Calculated properties

Calculations on a C atom (in C2H6Al; bonded to 3 H and Al; one of 2 alike) of the adsorbed product of the step Ge-H* + AlMe3 → Ge-AlMe2* + CH4 on hydrogen-passivated Ge(100)-2×1 surface with a single H on every dimer atom (coverage 0.78 per nm²) with PBEsol ΔSCF on r2SCAN+rVV10 geometries (remark: not checked against measurements; the product may have lower forms) yield a C 1s binding energy shift relative to C bonded to 3 H and Al in gas-phase trimethylaluminum of -0.97 eV.

With HSE06 ΔSCF on r2SCAN+rVV10 geometries, we obtain for a C atom (in C9H17N2Zr; bonded to 3 H and N; C-N 1.47 Å) of the adsorbed product of the step O-H* + ZrCp(NMe2)3 → O-Zr(C5H5)(NMe2)2* + HNMe2 on amorphous HfO2 surface at a coverage of 6.7 OH per nm² (coverage 0.84 per nm²) (remark: not checked against measurements; one small patch, and a learned potential made the glass; the product may have lower forms) a ΔBE(C 1s) relative to C bound to 3 H and N in CpZr(NMe2)3 vapor of -0.68 eV.

With RPBE ΔSCF on r2SCAN+rVV10 geometries, we obtain for a C atom (bonded to 3 H and C; one of 6 alike) of intact adsorbed Ti(OiPr)4 on pristine (001) facet of C54-type TiSi2 (coverage 0.64 per nm²) (remark: not checked against measurements; the thin slab distorts; the surface is metastable, as it has a lower form; the hole is probably overscreened in this small cell; a charge-transfer final state, so the main line may lie higher) a core-level C 1s binding-energy shift (relative to C bonded to 3 H and C in gaseous Ti(OiPr)4, after adding the adsorbate-free surface's work function) of -1.09 eV.

With r2SCAN ΔSCF on r2SCAN+rVV10 geometries, we obtain for a C atom (in C2H5S; bonded to 2 H, C and S) of reacted EtSH (split into C2H5S (on Ti) and H (on Ti)) on uncovered (0001) face of titanium (coverage 0.84 per nm²) (remark: not checked against measurements; other products may be lower) a core-level C 1s binding-energy shift (relative to C bonded to 2 H, C and S in gaseous EtSH, after adding the adsorbate-free surface's work function) of -1.95 eV, an initial-state part of the C 1s shift (relative to C bonded to 2 H, C and S in gaseous EtSH, after adding the adsorbate-free surface's work function) of 1.01 eV and a final-state (screening) part of the C 1s shift (relative to C bonded to 2 H, C and S in gaseous EtSH, after adding the adsorbate-free surface's work function) of -2.96 eV.

Calculations on a C atom (bonded to H, 2 C and Pt; one of 3 alike) of intact adsorbed Pt(MeCp)Me3 on clean α-Al2O3(0001) (coverage 0.73 per nm²) with r2SCAN ΔSCF on r2SCAN+rVV10 geometries (remark: not checked against measurements) yield a core-level C 1s binding-energy shift (relative to C bonded to H, 2 C and Pt in gaseous Pt(MeCp)Me3, a mean over 3 such atoms) of -0.01 eV, an initial-state part of the C 1s shift (relative to C bonded to H, 2 C and Pt in gaseous Pt(MeCp)Me3, a mean over 3 such atoms) of 0.75 eV and a final-state (screening) part of the C 1s shift (relative to C bonded to H, 2 C and Pt in gaseous Pt(MeCp)Me3, a mean over 3 such atoms) of -0.76 eV.

With HSE06 ΔSCF on r2SCAN+rVV10 geometries, we obtain for a C atom (bonded to 3 H and C; one of 3 alike) of intact adsorbed dicobalt hexacarbonyl tert-butylacetylene on bare monoclinic ZrO2(-111) (coverage 0.75 per nm²) (remark: not checked against measurements; at best metastable, as a reacted form is lower) a core-level C 1s binding-energy shift (relative to C bonded to 3 H and C in gaseous CCTBA) of -1.09 eV.

With HSE06 ΔSCF on r2SCAN geometries, we obtain for C on Si's site next to Ga on Si's site in 4H-SiC (space group P63mc) (4H polytype, charge -1, on the Si site with 4 C at 1.89 to 1.90 Å and the Si site with 4 C at 1.88 to 1.89 Å, atom: C with 4 C at 1.63 to 1.69 Å, part of the defect) (remark: such values missed their lab check) a C 1s XPS chemical shift vs. the mean of all carbon sites in the defect-free crystal of 3.00 eV.

Calculations on a C atom (in C6H18N3Ti; bonded to 3 H and N; one of 6 alike) of the adsorbed product of the step O-H* + Ti(NMe2)4 → O-Ti(NMe2)3* + HNMe2 on AlN (10-10) face with all top aluminum sites singly occupied by OH and all top nitrogen sites singly occupied by hydrogen (coverage 1.08 per nm²) with HSE06 ΔSCF on r2SCAN+rVV10 geometries (remark: not checked against measurements; the surface is metastable, as it has a lower form; the product may have lower forms) yield a C 1s binding energy shift with respect to C bonded to 3 H and N in gaseous tetrakis(dimethylamido)titanium, average of 8 such atoms of -0.15 eV.

With PBEsol ΔSCF on r2SCAN+rVV10 geometries, we obtain for a C atom (bonded to 3 H and N; one of 2 alike) of intact adsorbed (3-dimethylaminopropyl)dimethylindium on bare Cu(111) (coverage 1.14 per nm²) (remark: not checked against measurements; partly dissociated, with a bond stretched by over 18%; at best metastable, as a reacted form is lower) a core-level C 1s binding-energy shift (relative to C bonded to 3 H and N in gaseous InMe2(dmp), after adding the adsorbate-free surface's work function) of -1.54 eV.

With r2SCAN ΔSCF on r2SCAN+rVV10 geometries, we obtain for a C atom (in C2H5S; bonded to 3 H and C) of reacted EtSH (split into C2H5S (on La) and H (on O)) on bare hexagonal La2O3(0001) (coverage 0.83 per nm²) (remark: not checked against measurements; other products may be lower; a little less sure, as it converged slowly) a C 1s core-electron binding energy shift (ΔCEBE) from C bonded to 3 H and C in an isolated EtSH molecule of -1.44 eV and a final-state (screening) part of the C 1s shift (relative to C bonded to 3 H and C in gaseous EtSH) of -1.09 eV.

With PBEsol ΔSCF on r2SCAN+rVV10 geometries, we obtain for a C atom (bonded to H and 2 C; one of 3 alike) of intact adsorbed pyridine on anatase TiO2(001) hydroxylated to 4.7 terminal OH groups/nm² (coverage 0.78 per nm²) (remark: not checked against measurements; the real surface's full reconstruction is left out) a C 1s core-level shift with respect to C with H and 2 C neighbors in free pyridine, mean over 3 such atoms of -0.22 eV.

With RPBE ΔSCF on r2SCAN+rVV10 geometries, we obtain for a C atom (bonded to 2 C and S, and to Co of the surface) of intact adsorbed PhSH on uncovered (0001) face of cobalt (coverage 1.19 per nm²) (remark: not checked against measurements; at best metastable, as a reacted form is lower) a core-level C 1s binding-energy shift (relative to C bonded to 2 C and S in gaseous PhSH, after adding the adsorbate-free surface's work function) of -1.40 eV.

With HSE06 ΔSCF on r2SCAN+rVV10 geometries, we obtain for a C atom (in a molecule with no bond to the surface; bonded to 3 H and N; one of 4 alike) of intact adsorbed W(NtBu)2(NMe2)2 on Si3N4(0001) (β phase, NH2: 6.0 nm⁻², NH: 6.0 nm⁻²) (coverage 0.67 per nm²) (remark: not checked against measurements) a C 1s XPS binding-energy shift relative to the C with 3 H neighbours and one N neighbour in gas-phase W(NtBu)2(NMe2)2 of -0.91 eV.

Calculations on a C atom (bonded to H and 2 C, and to Ru of the surface; one of 4 alike) of intact adsorbed benzotriazole on bare RuAl(110) (coverage 1.00 per nm²) with PBEsol ΔSCF on r2SCAN+rVV10 geometries (remark: not checked against measurements) yield a core-level C 1s binding-energy shift (relative to C bonded to H and 2 C in gaseous benzotriazole, a mean over 4 such atoms, after adding the adsorbate-free surface's work function) of -1.36 eV.

Calculations on a C atom (bonded to 3 H and C) of intact adsorbed BuPO3H2 on bare Mo(110) (coverage 0.65 per nm²) with PBEsol ΔSCF on r2SCAN+rVV10 geometries (remark: not checked against measurements) yield a core-level C 1s binding-energy shift (relative to C bonded to 3 H and C in gaseous BuPO3H2, after adding the adsorbate-free surface's work function) of -1.26 eV.

With PBEsol ΔSCF on r2SCAN+rVV10 geometries, we obtain for a C atom (bonded to 2 H and 2 C; one of 2 alike) of intact adsorbed BuSH on uncovered (0001) face of ruthenium (coverage 0.99 per nm²) (remark: not checked against measurements; at best metastable, as a reacted form is lower; the hole is probably overscreened in this small cell) a core-level C 1s binding-energy shift (relative to C bonded to 2 H and 2 C in gaseous BuSH, the lower in binding energy of 2 such, after adding the adsorbate-free surface's work function) of -0.71 eV.